compound, symmetry, case, theory, result, observed
ordered Hf0.5Zr0.5O2, No. 115, -, GW (G0W0@PBE), theoretical band gap 5.83 eV, -
Ga2Al2NP3, P1, -, HSE06+D3(BJ), theoretical band gap 1.76 eV, -
C2 Nb1 Si1, No. 156, -, DFT (PBEsol), mean atomic volume 12.1 Å^3/atom, -
alpha-Ta5Si3, No. 140, -, DFT (r2SCAN), cell parameter a 6.530 Å; unit cell dimension c 11.87 Å; mass density 12.98 g/cc; mean NN distance 2.558 Å; shortest center-to-vertex distance in the Ta coordination polyhedron 2.563 Å; maximum distance from Ta to its first-shell neighbors 3.209 Å, "a = 6.503, c = 11.849 Å (tetragonal, second form), density = 13.06 g/cm³ (X-ray)"
ordered LiTa0.5Nb0.5O3, No. 83, -, DFT (PBEsol), conduction-band effective mass 0.44 m_0, -
Cu2 Ge2 Th1, No. 129, -, DFT (PBEsol), compression modulus 129 GPa, -
TaMo3, I4/mmm, -, DFT (PBE), cell parameter a 4.517 Å; unit cell dimension c 6.393 Å; mass density 11.94 g/cc; mean NN distance 2.767 Å, -
Br1 P1 V2, No. 38, at a pressure of 2.5 GPa, DFT (PBE), magnetic moment per atom 0.16 Bohr magnetons per atom, -
F2 H1 Li1, No. 166, -, DFT (PBE), mean atomic volume 8.8 Å^3/atom, -
L12 MnZn3, Pm-3m, on the lattice of TiZn3, DFT (r2SCAN), magnetic moment per atom 0.85 Bohr magnetons per atom, -
Li1 Mg7, No. 187, "(0001) biaxial strain, ε = -0.5%", DFT (PBEsol), mean density of states in a window of roughly ±0.2 eV centred on EF 0.391 states/eV per atom; ΔE vs. the undeformed cell 0.313 meV atom⁻¹; direction-averaged in-plane stress σip (positive for tension) -0.405 GPa, -
ordered PbHf0.5Ti0.5O3, No. 225, -2.4% axial strain in the [110] direction, DFT (r2SCAN), mean atomic volume 12.9 Å^3/atom, -